Computed values

At the r2SCAN level, an O atom (bonded to 1 In and 2 Ga; 3.12 Å from the defect) at interstitial H (charge +1; as a hydroxyl; nearest metals Ga at 2.3 Å, Ga at 2.5 Å, Ga at 2.6 Å, In at 2.7 Å and In at 3.5 Å) in amorphous indium gallium zinc oxide with an atomic ratio of In:Ga:Zn = 2:2:1 (remark: not checked against measurements; a learned potential made the glass; includes a lasting rearrangement of the glass; without the cell's charged background, about 0.2 eV higher per unit of positive charge; with the core hole its sign may differ) shows an initial-state O 1s binding-energy shift (relative to its element's mean in the defect-free film) of -0.18 eV and an initial-state O 1s binding-energy shift (relative to the same atom without the defect) of 0.03 eV.
According to r2SCAN, an O atom (bonded to 1 In, 1 Ga and 2 Zn; 3.61 Å from the defect) at interstitial H (charge -1; as a hydroxyl; nearest metals Ga at 2.5 Å, Ga at 2.7 Å, In at 2.7 Å, Ga at 3.3 Å and Zn at 3.3 Å) in amorphous InGaZnO4 with a low mass density of 5.24 g cm⁻³ (remark: not checked against measurements; a learned potential made the glass; metals trap two of the electrons, and in HSE06 such forms are almost never as stable as charge +1; includes a lasting rearrangement of the glass; without the cell's charged background, about 0.2 eV higher per unit of positive charge; with the core hole its sign may differ) has an initial-state O 1s binding-energy shift (relative to its element's mean in the defect-free film) of 0.62 eV and an initial-state O 1s binding-energy shift (relative to the same atom without the defect) of -0.15 eV.
At the r2SCAN level, an O atom (neighbours Ga at 1.81 Å (which has 4 O), Zn at 1.91 Å (4 O), Zn at 1.94 Å (4 O); 3.72 Å from the defect) at an O vacancy holding one H (charge +1; as H on metal; the missing O was bonded to 2 Ga and 1 Zn; nearest metals Ga at 1.7 Å, Zn at 2.9 Å, Ga at 3.0 Å, Zn at 3.4 Å and Zn at 3.4 Å) in amorphous Ga-Zn oxide (Ga:Zn = 1:2) (remark: not checked against measurements; a learned potential made the glass; without the cell's charged background, about 0.2 eV higher per unit of positive charge; with the core hole its sign may differ) shows an initial-state O 1s binding-energy shift (relative to its element's mean in the defect-free film) of 0.04 eV and an initial-state O 1s binding-energy shift (relative to the same atom without the defect) of -1.00 eV.
At the r2SCAN level, an O atom (bonded to 3 In and 1 Zn; 3.61 Å from the defect) at interstitial H (charge -1; as H on metal; nearest metals Zn at 1.7 Å, Zn at 1.7 Å, Zn at 1.8 Å, In at 2.9 Å and Zn at 3.3 Å) in amorphous indium gallium zinc oxide with an atomic ratio of In:Ga:Zn = 5:1:6 (remark: not checked against measurements; a learned potential made the glass; usually not the lowest form at this charge; includes a lasting rearrangement of the glass; without the cell's charged background, about 0.2 eV higher per unit of positive charge; with the core hole its sign may differ) shows an initial-state O 1s binding-energy shift (relative to its element's mean in the defect-free film) of -0.02 eV and an initial-state O 1s binding-energy shift (relative to the same atom without the defect) of -0.36 eV.
According to r2SCAN, an O atom (bonded to 2 In and 2 Ga; 2.78 Å from the defect) at an O vacancy (charge +2; the missing O was bonded to 2 In and 2 Ga; nearest metals In at 2.1 Å, Ga at 2.4 Å, Ga at 2.5 Å, In at 2.5 Å and Ga at 3.6 Å) in amorphous In-Ga oxide (In:Ga = 1:2) (remark: not checked against measurements; a learned potential made the glass; without the cell's charged background, about 0.2 eV higher per unit of positive charge; with the core hole its sign may differ) has an initial-state O 1s binding-energy shift (relative to its element's mean in the defect-free film) of 0.07 eV and an initial-state O 1s binding-energy shift (relative to the same atom without the defect) of 0.23 eV.
At the r2SCAN level, an O atom (bonded to 1 In and 3 Zn; 2.99 Å from the defect) at interstitial H (charge -1; as a hydroxyl; nearest metals Zn at 2.5 Å, Zn at 2.5 Å, Zn at 2.6 Å, Zn at 2.6 Å and In at 2.7 Å) in amorphous ternary oxide containing indium and zinc in a mole ratio of 1 to 2 (remark: not checked against measurements; a learned potential made the glass; it may ionize in a larger cell; metals trap two of the electrons, and in HSE06 such forms are almost never as stable as charge +1; without the cell's charged background, about 0.2 eV higher per unit of positive charge; with the core hole its sign may differ) shows an initial-state O 1s binding-energy shift (relative to its element's mean in the defect-free film) of 0.32 eV and an initial-state O 1s binding-energy shift (relative to the same atom without the defect) of -0.14 eV.
At the r2SCAN level, an O atom (bonded to 3 In; 3.43 Å from the defect) at an O vacancy (charge 0; the missing O was bonded to 3 In and 1 Ga; nearest metals In at 1.7 Å, Ga at 1.7 Å, In at 2.6 Å, In at 2.8 Å and In at 3.5 Å) in amorphous indium gallium zinc oxide with an atomic ratio of In:Ga:Zn = 3:1:1 (remark: not checked against measurements; a learned potential made the glass; with the core hole its sign may differ) shows an initial-state O 1s binding-energy shift (relative to its element's mean in the defect-free film) of -0.18 eV and an initial-state O 1s binding-energy shift (relative to the same atom without the defect) of 0.10 eV.
According to r2SCAN, an O atom (neighbours Ga at 1.89 Å (which has 4 O), Zn at 1.98 Å (4 O), In at 2.03 Å (4 O)) in amorphous In-Ga-Zn oxide (In:Ga:Zn = 1:1:2) (defect-free, quenched sample 4) (remark: not checked against measurements; a learned potential made the glass) has an initial-state O 1s binding-energy shift (relative to its element's mean in the defect-free film) of 0.36 eV.
According to r2SCAN, an O atom (neighbours Zn at 2.02 Å (which has 4 O), In at 2.13 Å (5 O), In at 2.23 Å (5 O), In at 2.26 Å (5 O); 2.54 Å from the defect) at interstitial H (charge -1; as H on metal; nearest metals In at 1.8 Å, In at 2.0 Å, In at 2.9 Å, In at 3.0 Å and Ga at 3.0 Å) in amorphous indium gallium zinc oxide with an atomic ratio of In:Ga:Zn = 4:1:1 (remark: not checked against measurements; a learned potential made the glass; usually not the lowest form at this charge; without the cell's charged background, about 0.2 eV higher per unit of positive charge; with the core hole its sign may differ) has an initial-state O 1s binding-energy shift (relative to its element's mean in the defect-free film) of -0.36 eV and an initial-state O 1s binding-energy shift (relative to the same atom without the defect) of -0.59 eV.
According to r2SCAN, an O atom (bonded to 4 In; 3.84 Å from the defect) at an O vacancy (charge +2; the missing O was bonded to 3 In and 1 Zn; nearest metals Zn at 1.9 Å, In at 2.3 Å, In at 2.6 Å, In at 2.7 Å and In at 3.2 Å) in amorphous ternary oxide containing indium and zinc in a mole ratio of 2 to 1 (remark: not checked against measurements; a learned potential made the glass; without the cell's charged background, about 0.2 eV higher per unit of positive charge; with the core hole its sign may differ) has an initial-state O 1s binding-energy shift (relative to its element's mean in the defect-free film) of -0.08 eV and an initial-state O 1s binding-energy shift (relative to the same atom without the defect) of 0.19 eV.
At the r2SCAN level, an O atom (bonded to 4 Zn; 2.81 Å from the defect) at an O vacancy holding one H (charge +1; as H on metal; the missing O was bonded to 2 In and 2 Zn; nearest metals Zn at 1.7 Å, In at 2.5 Å, In at 2.7 Å, Zn at 2.8 Å and Ga at 3.1 Å) in amorphous indium gallium zinc oxide with an atomic ratio of In:Ga:Zn = 5:1:3 (remark: not checked against measurements; a learned potential made the glass; includes a lasting rearrangement of the glass; without the cell's charged background, about 0.2 eV higher per unit of positive charge; with the core hole its sign may differ) shows an initial-state O 1s binding-energy shift (relative to its element's mean in the defect-free film) of 0.33 eV and an initial-state O 1s binding-energy shift (relative to the same atom without the defect) of -0.23 eV.
According to r2SCAN, an O atom (bonded to 3 In; 2.83 Å from the defect) at an O vacancy (charge 0; the missing O was bonded to 3 In and 1 Zn; nearest metals In at 1.8 Å, Zn at 2.4 Å, In at 2.6 Å, In at 2.7 Å and In at 3.0 Å) in amorphous In-Zn oxide (In:Zn = 5:1) (remark: not checked against measurements; a learned potential made the glass; it may ionize in a larger cell; with the core hole its sign may differ) has an initial-state O 1s binding-energy shift (relative to its element's mean in the defect-free film) of 0.22 eV and an initial-state O 1s binding-energy shift (relative to the same atom without the defect) of 0.28 eV.
At the r2SCAN level, an O atom (bonded to 3 Ga; 3.11 Å from the defect) at interstitial H (charge -1; as a hydroxyl; nearest metals Ga at 2.5 Å, Ga at 2.5 Å, Zn at 2.9 Å, Ga at 3.0 Å and Ga at 3.2 Å) in amorphous ternary oxide containing gallium and zinc in a mole ratio of 2 to 1 (remark: not checked against measurements; a learned potential made the glass; metals trap two of the electrons, and in HSE06 such forms are almost never as stable as charge +1; includes a lasting rearrangement of the glass; without the cell's charged background, about 0.2 eV higher per unit of positive charge; with the core hole its sign may differ) shows an initial-state O 1s binding-energy shift (relative to its element's mean in the defect-free film) of 0.14 eV and an initial-state O 1s binding-energy shift (relative to the same atom without the defect) of -0.71 eV.
According to r2SCAN, an O atom (bonded to 1 In and 3 Zn; 3.57 Å from the defect) at an O vacancy holding two H (charge 0; as two H on metals; the missing O was bonded to 1 In and 3 Zn; nearest metals Zn at 2.0 Å, Zn at 2.1 Å, In at 2.4 Å, Zn at 2.6 Å and Zn at 2.6 Å) in amorphous ternary oxide containing indium and zinc in a mole ratio of 1 to 5 (remark: not checked against measurements; a learned potential made the glass; with the core hole its sign may differ) has an initial-state O 1s binding-energy shift (relative to its element's mean in the defect-free film) of 0.31 eV and an initial-state O 1s binding-energy shift (relative to the same atom without the defect) of -0.05 eV.
According to r2SCAN, an O atom (bonded to 3 In and 1 Zn; 2.64 Å from the defect) at interstitial H (charge -1; as H on metal; nearest metals In at 2.0 Å, In at 2.0 Å, In at 2.3 Å, Zn at 3.0 Å and Zn at 3.0 Å) in amorphous indium gallium zinc oxide with an atomic ratio of In:Ga:Zn = 4:2:3 (remark: not checked against measurements; a learned potential made the glass; usually not the lowest form at this charge; includes a lasting rearrangement of the glass; without the cell's charged background, about 0.2 eV higher per unit of positive charge; with the core hole its sign may differ) has an initial-state O 1s binding-energy shift (relative to its element's mean in the defect-free film) of 0.21 eV and an initial-state O 1s binding-energy shift (relative to the same atom without the defect) of 0.18 eV.
According to r2SCAN, an O atom (bonded to 1 In, 1 Ga and 2 Zn; 2.72 Å from the defect) at interstitial H (charge +1; as a hydroxyl; nearest metals Zn at 2.4 Å, Ga at 2.4 Å, Ga at 2.5 Å, Ga at 2.5 Å and Zn at 2.6 Å) in amorphous indium gallium zinc oxide with an atomic ratio of In:Ga:Zn = 1:3:6 (remark: not checked against measurements; a learned potential made the glass; includes a lasting rearrangement of the glass; without the cell's charged background, about 0.2 eV higher per unit of positive charge; with the core hole its sign may differ) has an initial-state O 1s binding-energy shift (relative to its element's mean in the defect-free film) of 0.24 eV and an initial-state O 1s binding-energy shift (relative to the same atom without the defect) of -0.32 eV.
According to r2SCAN, an O atom (bonded to 1 Ga and 3 Zn; 3.26 Å from the defect) at interstitial H (charge -1; as H on metal; nearest metals Zn at 1.6 Å, Zn at 1.7 Å, Zn at 3.2 Å, Zn at 3.2 Å and Zn at 3.2 Å) in amorphous Ga-Zn oxide (Ga:Zn = 1:5) (remark: not checked against measurements; a learned potential made the glass; usually not the lowest form at this charge; without the cell's charged background, about 0.2 eV higher per unit of positive charge; with the core hole its sign may differ) has an initial-state O 1s binding-energy shift (relative to its element's mean in the defect-free film) of 0.12 eV and an initial-state O 1s binding-energy shift (relative to the same atom without the defect) of -0.25 eV.
According to r2SCAN, an O atom (bonded to 1 In and 2 Ga; 3.15 Å from the defect) at interstitial H (charge +1; as a hydroxyl; nearest metals Ga at 2.4 Å, In at 2.7 Å, In at 2.8 Å, Ga at 3.1 Å and Ga at 3.3 Å) in amorphous In-Ga oxide (In:Ga = 1:1) (remark: not checked against measurements; a learned potential made the glass; without the cell's charged background, about 0.2 eV higher per unit of positive charge; with the core hole its sign may differ) has an initial-state O 1s binding-energy shift (relative to its element's mean in the defect-free film) of 0.21 eV and an initial-state O 1s binding-energy shift (relative to the same atom without the defect) of 0.32 eV.
At the r2SCAN level, an O atom (bonded to 3 In; 3.23 Å from the defect) at an O vacancy holding one H (charge -1; as H on metal; the missing O was bonded to 3 In and 1 Ga; nearest metals In at 1.7 Å, Ga at 2.2 Å, In at 2.2 Å, Ga at 2.5 Å and Ga at 3.5 Å) in amorphous In-Ga oxide (In:Ga = 2:1) (remark: not checked against measurements; a learned potential made the glass; metals trap two of the electrons, and in HSE06 such forms are almost never as stable as charge +1; without the cell's charged background, about 0.2 eV higher per unit of positive charge; with the core hole its sign may differ) shows an initial-state O 1s binding-energy shift (relative to its element's mean in the defect-free film) of 0.11 eV and an initial-state O 1s binding-energy shift (relative to the same atom without the defect) of -0.01 eV.
At the r2SCAN level, an O atom (bonded to 4 Ga; 3.41 Å from the defect) at an O vacancy (charge +2; the missing O was bonded to 3 Ga; nearest metals Ga at 1.7 Å, Ga at 2.0 Å, Ga at 2.0 Å, Ga at 3.0 Å and Ga at 3.5 Å) in amorphous Ga2O3 (remark: not checked against measurements; a learned potential made the glass; includes a lasting rearrangement of the glass; without the cell's charged background, about 0.2 eV higher per unit of positive charge; with the core hole its sign may differ) shows an initial-state O 1s binding-energy shift (relative to its element's mean in the defect-free film) of 0.18 eV and an initial-state O 1s binding-energy shift (relative to the same atom without the defect) of -0.12 eV.
At the r2SCAN level, an O atom (bonded to 3 In and 1 Ga; 3.49 Å from the defect) at an O vacancy holding one H (charge -1; as H on metal; the missing O was bonded to 4 In; nearest metals In at 2.2 Å, In at 2.4 Å, In at 2.5 Å, In at 2.6 Å and In at 2.6 Å) in amorphous indium gallium zinc oxide with an atomic ratio of In:Ga:Zn = 10:1:1 (remark: not checked against measurements; a learned potential made the glass; it may ionize in a larger cell; metals trap two of the electrons, and in HSE06 such forms are almost never as stable as charge +1; without the cell's charged background, about 0.2 eV higher per unit of positive charge; with the core hole its sign may differ) shows an initial-state O 1s binding-energy shift (relative to its element's mean in the defect-free film) of -0.27 eV and an initial-state O 1s binding-energy shift (relative to the same atom without the defect) of -0.06 eV.
At the r2SCAN level, an O atom (bonded to 3 In and 1 Ga; 2.96 Å from the defect) at an O vacancy holding two H (charge +2; as one H on metal and a hydroxyl; the missing O was bonded to 3 In and 1 Zn; nearest metals Zn at 1.8 Å, In at 2.1 Å, In at 2.4 Å, In at 2.4 Å and Ga at 3.8 Å) in amorphous In-Ga-Zn oxide (In:Ga:Zn = 2:1:1) (remark: not checked against measurements; a learned potential made the glass; without the cell's charged background, about 0.2 eV higher per unit of positive charge; with the core hole its sign may differ) shows an initial-state O 1s binding-energy shift (relative to its element's mean in the defect-free film) of 0.57 eV and an initial-state O 1s binding-energy shift (relative to the same atom without the defect) of 0.35 eV.
At the PBEsol on HSE06 geometries level, the model's only O atom bonded to two Ga and two In in the amorphous InGa3Zn2O8 in a stack of amorphous InGa3Zn2O8 capped with amorphous HfO2 (remark: atoms' shifts narrowly missed their lab check; one small model of the interface) shows an initial-state O 1s binding-energy shift (relative to the mean line inside the amorphous InGa3Zn2O8) of 0.00 eV.
At the r2SCAN level, an O atom (bonded to 3 In and 1 Ga; 3.30 Å from the defect) at an O vacancy (charge +2; the missing O was bonded to 3 In; nearest metals In at 2.3 Å, In at 2.4 Å, In at 2.5 Å, In at 2.8 Å and Ga at 3.7 Å) in amorphous ternary oxide containing indium and gallium in a mole ratio of 3 to 1 (remark: not checked against measurements; a learned potential made the glass; without the cell's charged background, about 0.2 eV higher per unit of positive charge; with the core hole its sign may differ) shows an initial-state O 1s binding-energy shift (relative to its element's mean in the defect-free film) of 0.22 eV and an initial-state O 1s binding-energy shift (relative to the same atom without the defect) of 0.21 eV.